- non-crystalline Si3N4 with 4.3 surface NH2 and 4.3 surface NH per square nanometer, butanal adsorbed, 1.16 nm² cell: transition-state theory on r²SCAN+rVV10 (remark: not checked against measurements; one patch of a glass that a learned potential made; the slab has a lower form) Arrhenius activation energy of molecular desorption (250 °C) 0.60 eV, log10 of the prefactor of molecular desorption in s⁻¹ (250 °C) 17.0, log10 of the rate constant of molecular desorption in s⁻¹ (150 °C) 9.8, log10 of the rate constant of molecular desorption in s⁻¹ (250 °C) 11.2, log10 of the rate constant of molecular desorption in s⁻¹ (350 °C) 12.1, log10 of the rate constant of molecular desorption in s⁻¹ (450 °C) 12.7
- a-In–Ga–Zn–O with cation ratio In:Ga:Zn = 2:1:3, In atom (bonded to 5 O and 1 H; to 5 O without the defect; 2.20 Å from the defect) at an O vacancy holding one H (charge -1; as H on metal; the missing O was bonded to 1 In, 2 Ga and 1 Zn; nearest metals Ga at 1.3 Å, In at 1.7 Å, Zn at 2.7 Å, Ga at 3.1 Å and Zn at 3.3 Å): HSE06 on r²SCAN geometries (remark: such values missed their lab check, which had only other elements; a learned potential made the glass; metals trap two of the electrons, and in HSE06 such forms are almost never as stable as charge +1) quadrupole coupling C_Q of ¹¹⁵In 175 MHz
- zinc-blende SiGe, vacancy on the Si sublattice complexed with substitutional C on the Si site, an ordered alloy, net spin 1 μB at charge +1 and 0 μB at charge 0: DD-r²SCAN (remark: the same atoms are lower as another defect; the spin is unsure; may be a broken-symmetry spin state; such values missed their lab check) relaxation energy (charge +1, from the geometry of charge 0) 0.06 eV, Huang Rhys factor (charge +1, from the geometry of charge 0) 4.5, effective phonon energy (charge +1, along the +1/0 configuration coordinate) 14 meV, relaxation energy (charge 0, from the geometry of charge +1) 0.07 eV, Huang Rhys factor (charge 0, from the geometry of charge +1) 4.8, effective phonon energy (charge 0, along the +1/0 configuration coordinate) 15 meV
- initially bare Si(100), with buckled dimers (p(2×2)), after adsorbing 8.5 Cl per nm², removal of one surface atom as SiCl3(g), 1.18 nm² cell: HSE06//r²SCAN+rVV10 (remark: not checked against measurements; a rebuilt layer, which a real surface needn't reach; an upper bound) removal energy (at the easiest site found, with any ligands taken from the surface) 2.34 eV
- the gas-phase ion-pair formation e⁻ + GaMe2Br → GaMe2⁺ + Br⁻ + e⁻: CCSD(T)//ωB97X-D3(BJ) (remark: not checked against measurements) thermochemical threshold energy at 0 K 6.83 eV
- gas-phase reaction Ta(NMe2)5 + H2O → Ta(NMe2)4(OH) + HNMe2: transition-state theory on r²SCAN-D4//PBE0-D3(BJ) (remark: not checked against measurements; the reactants first form a complex; the barrier from the reactants' complex may be much higher) log10 of the rate per molecule in s⁻¹ under 100 Pa of the co-reactant (200 °C) 3.3, log10 of the rate per molecule in s⁻¹ under 100 Pa of the co-reactant (300 °C) 3.0, log10 of the rate per molecule in s⁻¹ under 100 Pa of the co-reactant (400 °C) 2.8
- neutral Li atom interacting with a neutral Se atom in vacuum, lowest electronic state found, relative to the separate atoms: scalar-relativistic LDA (remark: not checked against measurements) interaction energy (0.35 Å apart) 600.3 eV, interaction energy (0.4 Å apart) 440.0 eV, interaction energy (0.45 Å apart) 328.3 eV, interaction energy (0.5 Å apart) 246.3 eV, interaction energy (0.6 Å apart) 140.5 eV, interaction energy (0.7 Å apart) 82.85 eV
- AlMe3 adsorbed on fluorinated α-Al2O3(0001), with 15.3 bridging F per nm², coverage 0.73 per nm², intact: r²SCAN+rVV10 net Bader charge on the adsorbate 0.03 e, vacuum level shift on adsorption 0.13 eV
- gaseous InHMe, name: hydrido(methyl)indium: ωB97M-V//ωB97X-D3(BJ) change in the cation's energy on relaxing from the neutral's geometry -1.04 eV, change in the anion's energy on relaxing from the neutral's geometry -0.40 eV
- diamond (C), substitutional H: r²SCAN with HSE06 band edges (remark: an unsure finite-size correction; the host's gap may be too narrow; this method missed its lab check) transition level above valence band (-1/-2) 4.50 eV, transition level below conduction band (-1/-2) 0.80 eV
- BCl3 adsorption on clean P6_3mc ZnO(10-10), coverage 0.75 per nm², intact: rev-vdW-DF2//r²SCAN+rVV10 (remark: not checked against measurements; at best metastable, as a reacted form is lower in r2SCAN+rVV10) adsorption energy (negative if bound) -2.30 eV
- bare ruthenium(0001), reaction HfCpCl3 → Hf(C5H5)Cl2* + Cl* (HfCpCl3 = trichloro(cyclopentadienyl)hafnium) at a full inhibitor layer of bis(dimethylamino)dimethylsilane (bound by SiMe2(NMe2)2 → SiC6H17N2* + ½ H2; 1.9 per nm²), 1.57 nm² cell, gas at 10 Pa: transition-state theory on optB88-vdW//r²SCAN+rVV10 (remark: not checked against measurements; from a constrained structure, not a true saddle; the inhibitors move aside, over an unknown barrier; the top may be a constrained point on the way into the layer; with estimated vibrations) log10 of the rate constant of the reaction from the adsorbed state in s⁻¹ (250 °C) 0.8
- otherwise pristine GaAs(001)-(2×4)β2, reaction C2H5* → H* + C2H4(g) (β-hydride elimination; the group's β H atom goes to a surface Ga atom that is bonded to its site) at the two atoms of one dimer (As-C2H5 and bare As), the dimer is a top one, 2.55 nm² cell: RPBE//r²SCAN+rVV10 (remark: not checked against measurements; the saddle covers only part of the step) activation barrier 1.74 eV, reverse barrier (from an intermediate) 0.43 eV
- TaSi2 in #180, O replacing Si at a stacking fault with (0001) fault plane, with a shift of 1/6[2-1-10]: DFT-r2SCAN Bader charge of O (on the site nearest the fault plane) -1.39 e, distance from O to its nearest atom (on the site nearest the fault plane) 1.831 Å, Bader charge of O (far from the fault) -1.52 e, distance from O to its nearest atom (far from the fault) 1.709 Å, relaxation volume (far from the fault) 3.0 Å³
- TaN(100) (cubic, clean, distorted), C atom (bonded to 3 H and C) of intact adsorbed EtSH, coverage 0.65 per nm²: RPBE ΔSCF on r²SCAN+rVV10 geometries (remark: its lab check passed, but had no case like this; the thin slab distorts; the surface is metastable, as it has a lower form; the slab is probably too thin, so it may be 0.4 eV off; a charge-transfer final state, so the main line may lie higher) core-level C 1s binding energy (from the Fermi level, calibrated to one measured line) 286.51 eV
- Ir_6 cluster on the clean MgO(100) surface, lowest heaped or upright form: r²SCAN+rVV10 (remark: the program warned about an electronic state) shortest Ir-Ir distance within the cluster 2.35 Å, shortest distance to a surface O atom 2.16 Å, net Bader charge on the cluster -0.78 e, net Hirshfeld spin moment on the cluster 0.2 μB, adhesion energy against the free cluster frozen in this shape (positive if bound) 5.28 eV
- chlorinated monoclinic HfO2(-111), with 2.3 terminal Cl and 6.9 bridging Cl per nm², etch step *HfCl2 + *O + HF(g) + HF(g) → *HfCl2-F + *O-H + HF(g) (HF splitting its H-F bond over HfCl2 and O, with a second HF as the proton's relay), at a site where one Hf atom starts bonded to O at 1.98, O at 2.03, O at 2.06, O at 2.17, O at 2.31, Cl at 2.42, Cl at 2.73 Å, 1.31 nm² cell: ωB97M-V//r²SCAN+rVV10 (remark: not checked against measurements; a better way to the gas may need less; includes the strain of a crowded layer) desorption energy of the gaseous product 0.58 eV
- bare Mo(110) surface relative to amorphous SiO2 with 4.1 OH nm⁻², initial uptake of Mo(CO)6 after the inhibitor butanal (100 Pa; a full layer wherever it stays), precursor at 10 Pa: transition-state theory on optB88-vdW//r²SCAN+rVV10 (no better than guessing on published processes) (remark: r2SCAN+rVV10 missed its lab check on sticking probabilities; first steps on ideal surfaces, not a film's selectivity; one patch of a glass that a learned potential made; the slab has a lower form; this approach missed its lab check on selectivity; uptake on Mo(110) may be too low) log10 of the uptake rate on Mo(110) over that on SiO2 (150 °C) -39.6, log10 of the uptake rate on Mo(110) over that on SiO2 (250 °C) -32.7, log10 of the uptake rate on Mo(110) over that on SiO2 (350 °C) -27.9
- interstitial O in a non-crystalline In-Ga-Zn mixed oxide (In:Ga:Zn = 3:2:1 by moles of metal), at a site where it rests at charge 0 as a peroxide ion, with O bonded to Ga at 1.97 Å, Ga at 2.02 Å, Zn at 2.15 Å, and O bonded to In at 2.18 Å, Zn at 2.24 Å: HSE06 (relaxed in HSE06) (remark: a learned potential made the glass; not checked against measurements, and a related check on crystals missed; the RPA puts such levels lower in energy; one site in one model) transition level below conduction band (0/-2) 0.73 eV
- CF2C(O)CHC(CF2)O adsorbed on Cu(111): optB88-vdW//rev-vdW-DF2 (remark: the same calculation in rev-vdW-DF2 missed its lab check) formation energy (against H2O(g), CH4(g), HF(g) and H2(g)) 9.82 eV
- wurtzite AlN with 16.7% Sb on the cation sublattice, stress-free, one quasi-random Al40Sb8N48 cell: HSE06 on r²SCAN+rVV10 geometries (remark: this method missed its lab check) calculated band gap (counting any defect levels) 1.10 eV
- bare Mo(110), reaction Ru(EtCp)(NC4H4) → C11H12NRu* + H* (by C-H scission; Ru(EtCp)(NC4H4) = (ethylcyclopentadienyl)(pyrrolyl)ruthenium), 1.12 nm² cell: rev-vdW-DF2//r²SCAN+rVV10 (remark: r2SCAN+rVV10 missed its lab check on barriers) transition-state energy (relative to the separated reactants) -3.61 eV
- a-In–Ga–Zn–O with cation ratio In:Ga:Zn = 3:1:2, O atom (bonded to 3 In and 1 Zn; 3.22 Å from the defect) at interstitial H (charge -1; as a hydroxyl; nearest metals Zn at 2.4 Å, Zn at 2.4 Å, Zn at 2.6 Å, In at 2.6 Å and In at 2.7 Å): LAK on r²SCAN geometries (remark: such values missed their lab check; a learned potential made the glass; it may ionize in a larger cell; metals trap two of the electrons, and in HSE06 such forms are almost never as stable as charge +1) quadrupole coupling C_Q of ¹⁷O 2.03 MHz
- CH2C(CH)O* + O* → CH2C(C)O* + OH* on Pt(111): rev-vdW-DF2 C-H distance in the transition state (breaking bond) 1.36 Å, H-O distance in the transition state (forming bond) 1.26 Å, magnitude of the transition state's imaginary frequency (rigid slab) 1483 cm-1, net Bader charge on the adsorbate in the transition state -0.68 e, zero-point correction to the forward barrier -0.16 eV